## cubic strontium gold antimonide SrAu4Sb (F-43m, #216), neutral Sb_Au, 24-atom cell, μi = μi(pure element)
GGA-PBEsol results
defect formation enthalpy ΔHf: 0.4 eV

## rhombohedral intermetallic Sc4RhPt2Pd (R-3m, #166), neutral Pt_Pd, 32-atom cell, μi = μi(pure element)
r²SCAN results
defect formation enthalpy ΔHf: -0.6 eV

## trigonal InSbCl6 (P312, #149), neutral O_i, 24-atom cell, μi = μi(pure element)
rVV10 results
defect formation enthalpy ΔHf: 0.4 eV

## orthorhombic Ga8P6AsSb (Amm2, #38), neutral v_Ga (next to 1 As, 2 P and 1 Sb), 32-atom cell, μi = μi(pure element)
GGA-PBEsol results
defect formation enthalpy ΔHf: 2.5 eV

## SiBi3O7 (P63), neutral O vacancy (1-fold site), 44-atom cell, from the pure elements
GGA-PBEsol results
defect formation enthalpy ΔHf: 2.2 eV

## hexagonal strontium copper zinc antimonide Sr2CuZn2Sb3 (P63/mmc, #194), neutral Zn_Cu, 48-atom cell, μi = μi(pure element)
HSE results
remark: doubtful: it includes the strain energy of another functional's geometry
defect formation enthalpy ΔHf: 0.6 eV

## orthorhombic magnesium cadmium zinc oxide Mg3CdZn2O6 (C222, #21), neutral v_Mg (site 1 of 2), 48-atom cell, μi = μi(pure element)
r2SCAN+D3(BJ)-ATM results
remark: doubtful: it includes the strain energy of another functional's geometry
defect formation enthalpy ΔHf: 9.0 eV

## rhombohedral platinum bismuth selenide PtBi2Se (R-3m, #166), neutral v_Se, 28-atom cell, μi = μi(pure element)
GGA-PBEsol results
defect formation enthalpy ΔHf: 1.0 eV

## monoclinic Al3In3As4Sb2 (Cm, #8), neutral v_Sb (next to 4 Al), 36-atom cell, μi = μi(pure element)
vdW-DF3-opt1 results
remark: doubtful: it includes the strain energy of another functional's geometry
defect formation enthalpy ΔHf: 2.9 eV

## trigonal TiCdTeO6 (P312, #149), neutral Cu_i, 27-atom cell, μi = μi(pure element)
SevenNet-l3i5 (machine-learned potential) results
defect formation enthalpy ΔHf: 1.1 eV

## H8CdCuO4Cl4 (P-1), neutral O vacancy (3-fold site), 36-atom cell, from the pure elements
HSE results
remark: doubtful: it includes the strain energy of another functional's geometry
defect formation enthalpy ΔHf: 3.8 eV

## orthorhombic zirconium aluminum carbide Zr3AlC (Cmcm, #63), neutral Al_Zr (14-fold site), 30-atom cell, μi = μi(pure element)
GGA-PBEsol results
defect formation enthalpy ΔHf: 1.4 eV

## rhombohedral zirconium niobium carbide ZrNb3C4 (R-3m, #166), neutral v_Zr, 32-atom cell, μi = μi(pure element)
GGA-PBEsol results
defect formation enthalpy ΔHf: 6.8 eV

## monoclinic calcium hafnium zirconium antimonide Ca2HfZrSb4 (P2/m, #10), neutral v_Ca (site 1 of 2), 32-atom cell, μi = μi(pure element)
r²SCAN results
defect formation enthalpy ΔHf: 3.4 eV

## trigonal intermetallic Y3Pt2AgIn3 (P31m, #157), neutral v_In, 27-atom cell, μi = μi(pure element)
GGA-PBEsol results
defect formation enthalpy ΔHf: 1.2 eV

## orthorhombic indium aluminum phosphide In2AlP3 (C222, #21), neutral Al_i, 24-atom cell, μi = μi(pure element)
MS2 results
remark: doubtful: it includes the strain energy of another functional's geometry
defect formation enthalpy ΔHf: 3.7 eV

## monoclinic titanium tin platinum selenide TiSnPt2Se8 (C2/m, #12), neutral v_Se (site 4 of 4), 24-atom cell, μi = μi(pure element)
LDA results
remark: doubtful: it includes the strain energy of another functional's geometry
defect formation enthalpy ΔHf: 1.2 eV

## hexagonal BaHSI (P63mc, #186), neutral v_H, 32-atom cell, μi = μi(pure element)
r²SCAN results
defect formation enthalpy ΔHf: 1.6 eV

## tetragonal Na2FrSbS4 (I-42m, #121), neutral v_Sb, 32-atom cell, μi = μi(pure element)
GGA-PBEsol results
remark: doubtful
defect formation enthalpy ΔHf: 6.7 eV

## Y3PdIn5 (P31m), neutral In vacancy (12-fold site), 27-atom cell, from the pure elements
GGA-PBEsol results
defect formation enthalpy ΔHf: 1.8 eV

## cubic nickel gold carbide Ni3AuC (Pm-3m, #221), neutral Ni_C, 35-atom cell, μi = μi(pure element)
r²SCAN results
defect formation enthalpy ΔHf: 2.2 eV

## PbCdSn2Se4 (P2/m), neutral Cd-on-Sn antisite (site 2 of 2), 32-atom cell, from the pure elements
GGA-PBEsol results
defect formation enthalpy ΔHf: -0.1 eV

## tetragonal yttrium palladium zinc silicide Y2Pd4ZnSi3 (P-4m2, #115), neutral v_Si (5-fold site), 30-atom cell, μi = μi(pure element)
optPBE-vdW results
remark: doubtful: it includes the strain energy of another functional's geometry
defect formation enthalpy ΔHf: 0.9 eV

## tetragonal intermetallic TiNbRu6 (P4/mmm, #123), neutral v_Ru (next to 4 Nb and 8 Ru), 32-atom cell, μi = μi(pure element)
r2SCAN+SOC results
remark: doubtful: it includes the strain energy of another functional's geometry
defect formation enthalpy ΔHf: 2.0 eV

## cubic magnesium rhodium arsenide Mg4Rh7As6 (Im-3m, #229), neutral Mg_As, 34-atom cell, μi = μi(pure element)
OFR2 results
remark: doubtful: it includes the strain energy of another functional's geometry
defect formation enthalpy ΔHf: 0.6 eV

## rhombohedral cobalt gold antimonide Co3AuSb12 (R-3, #148), neutral Au_Sb (next to 2 Co), 32-atom cell, μi = μi(pure element)
LDA results
remark: doubtful: it includes the strain energy of another functional's geometry
defect formation enthalpy ΔHf: 1.0 eV

## triclinic intermetallic AuCuNi3Sn2 (P1, #1), neutral v_Cu, 35-atom cell, μi = μi(pure element)
GGA-PBEsol results
defect formation enthalpy ΔHf: 0.9 eV

## tetragonal ZnPd7As2Te2 (I4/mmm, #139), neutral v_Pd (6-fold site), 24-atom cell, μi = μi(pure element)
GGA-PBEsol results
remark: doubtful
defect formation enthalpy ΔHf: 1.8 eV

## cubic intermetallic MgPd2Ga (Fm-3m, #225), neutral v_Ga, 32-atom cell, μi = μi(pure element)
HSE results
remark: doubtful: it includes the strain energy of another functional's geometry
defect formation enthalpy ΔHf: 2.1 eV

## tetragonal intermetallic Au6Cu (P4/mmm, #123), neutral v_Au (12-fold site), Cu-rich case, periodic cell with 28 atoms
r²SCAN results
defect formation enthalpy ΔHf: 0.5 eV

## trigonal Pt2La2SbP (P3m1, #156), neutral Sb_P, 24-atom cell, μi = μi(pure element)
r²SCAN results
defect formation enthalpy ΔHf: 0.4 eV

## tetragonal yttrium aluminum germanide YAlGe (I4/mmm, #139), neutral Ge_Al, 30-atom cell, μi = μi(pure element)
PET-OMAD-S (machine-learned potential) results
defect formation enthalpy ΔHf: 0.4 eV